Calculations on the (100) surface of Ti3Co (Imm2) (8.6 Å film) with HSE06 yield an electronic density of states near the Fermi level (within about 0.2 eV) of 0.748 states/eV per atom.
With MEAM (force field), we obtain for Co₅Cu (P6̄m2) an elastic stiffness constant C44 of 67.43 GPa, a Poisson's ratio νH in the Hill approximation of 0.320, a longitudinal sound velocity vl (polycrystalline) of 5.834 km/s, an isotropic aggregate VS of 3.005 km/s and a Debye characteristic temperature from elastic data of 447.5 K.
With optPBE-vdW, we obtain for Mn2Ni12InGa (I4/mmm) an electronic density of states near the Fermi level (within about 0.4 eV) of 1.085 states/eV per atom, a spin polarization ratio near the Fermi energy of -2.68 % and a maximum atom-resolved spin moment of 3.156 Bohr magnetons.
Calculations on a (110) slab of AgAuHf (P4/mmm) (film thickness 5.0 Å) with SOGGA yield a calculated band gap Eg of 0.0 eV.
Calculations on the neutral V_Cr defect in Cr₂N₅W₃ (P6̄m2) (pure-element reservoirs, 40-atom supercell) with rMS-RPBEl (remark: doubtful: it includes the strain energy of another functional's geometry) yield an energy of formation of -1.3 eV.
With vdW-DF-cx, we obtain for a freestanding sheet of yttrium iodide an electron affinity (EA) of 3.5 eV.
With MS-B86bl, we obtain for Pd2Au4In3 (C2/c) (remark: doubtful: it includes the strain energy of another functional's geometry) a heat of formation of -0.3 eV/atom.
With r2SCAN, we obtain for the neutral Ta_Ru defect (next to 4 Nb, 6 Ru and 4 Ta) in Nb₃Ru₅Ta₂ (P2/m) (30-atom host supercell) an electronic density of states near the Fermi level (within about 0.4 eV) of 0.693 states/eV per atom.
Calculations on the Cl_Te defect in LiLuSTe (P3m1) (site fraction 1/9) with r2SCAN+D3(BJ) (remark: doubtful: the moment doesn't fit the electron count, so bands are partly filled on this k-mesh) yield a total spin moment per cell of 0.750 Bohr magnetons and a maximum atom-resolved spin moment of 0.035 Bohr magnetons.
With HSE06, we obtain for a (110) slab of Mn₂O₈Sn₃ (C2/m) (film thickness 10.5 Å) a γ_surf of 1.1 J m⁻².
With LDA, we obtain for AlRe₈Ti₃ (P3m1) (remark: doubtful: it includes the strain energy of another functional's geometry) a heat of formation of -0.1 eV/atom.
Calculations on the As_P defect in BaCu₂P₄ (Fddd) (site fraction 1/24) with PBEsol yield a substitution energy of 0.4 eV.